DFT results

Formula & Case & Theory & Remark & Result \\
\hline
pristine (101) face of TiO$_{2}$ in the anatase structure & ordered monolayer of the amine C12H27N (R-NH2 → RNH2*, R = dodecyl), coverage 3.45 molecules nm⁻², 2 per surface cell & optB88-vdW on rev-vdW-DF2 geometries & not checked against measurements & monolayer formation energy per molecule from the uncoated substrate and the vapor (negative values favorable) -2.57 eV \\
adsorbate-free Co(0001) surface & ordered monolayer of the amine C4H11N (R-NH2 → RNH2*, R = butyl), coverage 4.76 molecules nm⁻², 1 per surface cell & rev-vdW-DF2 & not checked against measurements & monolayer formation energy per molecule from the uncoated substrate and the vapor (negative values favorable) -1.04 eV; grafting energy per unit area from the vapour onto the ungrafted surface (negative = favourable) -5.0 eV/nm²; surface work function prior to functionalisation 5.23 eV \\
pristine α-Al$_{2}$O$_{3}$(0001) & ordered monolayer of the phosphonic acid C10H6F17O3P (R-PO(OH)2 → RPO3H* + H*, R = 1H,1H,2H,2H-perfluorodecyl, H* on a surface anion), coverage 3.41 molecules nm⁻², 2 per surface cell & BEEF-vdW on rev-vdW-DF2 geometries & not checked against measurements; protons moved, so the layer isn't quite the equation's product; includes a rearrangement of the surface & monolayer formation energy per molecule from the uncoated substrate and the vapor (negative values favorable) -3.73 eV \\
adsorbate-free Cu(111) surface & ordered monolayer of the carboxylic acid C12H24O2 (R-COOH → RCOO* + ½ H2, R = undecyl), coverage 3.64 molecules nm⁻², 1 per surface cell & BEEF-vdW on rev-vdW-DF2 geometries & not checked against measurements & monolayer formation energy per molecule from the uncoated substrate and the vapor (negative values favorable) -1.15 eV; surface work function prior to functionalisation 4.99 eV \\
bare monoclinic HfO2(-111) & ordered monolayer of the carboxylic acid C7H6O2 (R-COOH → RCOO* + H*, R = phenyl, H* on a surface anion), 2.29 molecules per nm², 1 per cell & BEEF-vdW on rev-vdW-DF2 geometries & not checked against measurements & monolayer formation energy per molecule from the uncoated substrate and the vapor (negative values favorable) -2.33 eV \\
clean monoclinic ZrO$_{2}$($\bar{1}$11) & ordered monolayer of the thiol C4H10S (R-SH → RS* + H*, R = butyl, H* on a surface anion), coverage 2.25 molecules nm⁻², 1 per surface cell & BEEF-vdW on rev-vdW-DF2 geometries & not checked against measurements & monolayer formation energy per molecule from the uncoated substrate and the vapor (negative values favorable) -1.13 eV \\
clean Cu$_{2}$O(111) surface & ordered monolayer of the sulfonic acid C10H5F17O3S (R-SO3H → RSO3* + H*, R = 1H,1H,2H,2H-perfluorodecyl, H* on a surface anion), coverage 3.23 molecules nm⁻², 1 per surface cell & rev-vdW-DF2 & not checked against measurements; a non-stoichiometric surface may be more stable; includes a rearrangement of the surface & monolayer formation energy per molecule from the uncoated substrate and the vapor (negative values favorable) -2.86 eV; grafting energy per unit area from the vapour onto the ungrafted surface (negative = favourable) -9.2 eV/nm² \\
bare W(110) & ordered monolayer of the carboxylic acid C12H24O2 (R-COOH → RCOO* + ½ H2, R = undecyl), 3.54 molecules per nm², 1 per cell & rev-vdW-DF2 & not checked against measurements; a carboxylate has bent over, and binds through its carbon too & monolayer formation energy per molecule from the uncoated substrate and the vapor (negative values favorable) -3.15 eV; grafting energy per unit area from the vapour onto the ungrafted surface (negative = favourable) -11.1 eV/nm² \\
adsorbate-free Ag(111) surface & ordered monolayer of the phosphonic acid C4H11O3P (R-PO(OH)2 → RPO3H* + ½ H2, R = butyl), coverage 3.47 molecules nm⁻², 1 per surface cell & BEEF-vdW on rev-vdW-DF2 geometries & not checked against measurements & monolayer formation energy per molecule from the uncoated substrate and the vapor (negative values favorable) -0.93 eV; surface work function prior to functionalisation 4.68 eV \\
adsorbate-free Ru(0001) surface & ordered monolayer of the carboxylic acid C3H6O2 (R-COOH → RCOO* + ½ H2, R = ethyl), coverage 5.29 molecules nm⁻², 1 per surface cell & r²SCAN+rVV10 on rev-vdW-DF2 geometries & not checked against measurements & monolayer formation energy per molecule from the uncoated substrate and the vapor (negative values favorable) -1.68 eV; surface work function prior to functionalisation 5.16 eV \\
bare Mo(110) & ordered monolayer of the alkyne C8H6 (R-C≡CH → RCC* + ½ H2, R = phenyl), 3.58 molecules per nm², 1 per cell & optB88-vdW on rev-vdW-DF2 geometries & not checked against measurements & monolayer formation energy per molecule from the uncoated substrate and the vapor (negative values favorable) -3.69 eV \\
adsorbate-free Rh(111) surface & ordered monolayer of the thiol C12H26S (R-SH → RS* + ½ H2, R = dodecyl), coverage 5.36 molecules nm⁻², 1 per surface cell & BEEF-vdW on rev-vdW-DF2 geometries & not checked against measurements & monolayer formation energy per molecule from the uncoated substrate and the vapor (negative values favorable) -2.30 eV; surface work function prior to functionalisation 5.36 eV \\
α-cristobalite SiO2(101) with 4.9 single silanols per nm² & ordered monolayer of the silanetriol C4H12O3Si (O-H* + R-Si(OH)3 → O-Si(OH)2R* + H2O, R = butyl), 4.9 molecules per nm², 2 per cell & BEEF-vdW on rev-vdW-DF2 geometries & not checked against measurements; the silanes aren't cross-linked & monolayer formation energy per molecule from the uncoated substrate and the vapor (negative values favorable) -0.73 eV \\
(2×1) phase of H on Si(100) with all dimers doubly occupied (one H per dimer atom) & ordered monolayer of the alkene C4H8 (Si-H* + R-CH=CH2 → Si-CH2CH2R*, R = ethyl), coverage 3.38 molecules nm⁻², 2 per surface cell & BEEF-vdW on rev-vdW-DF2 geometries & not checked against measurements & monolayer formation energy per molecule from the uncoated substrate and the vapor (negative values favorable) -1.27 eV \\
adsorbate-free Au(111) surface & ordered monolayer of the carboxylic acid C9H18O2 (R-COOH → RCOO* + ½ H2, R = octyl), coverage 3.92 molecules nm⁻², 2 per surface cell & optB88-vdW on rev-vdW-DF2 geometries & not checked against measurements; without the herringbone reconstruction & monolayer formation energy per molecule from the uncoated substrate and the vapor (negative values favorable) -0.65 eV \\
clean TiN(100) surface & ordered monolayer of the amine C18H39N (R-NH2 → RNH2*, R = octadecyl), coverage 4.48 molecules nm⁻², 2 per surface cell & optB88-vdW on rev-vdW-DF2 geometries & not checked against measurements & monolayer formation energy per molecule from the uncoated substrate and the vapor (negative values favorable) -2.96 eV \\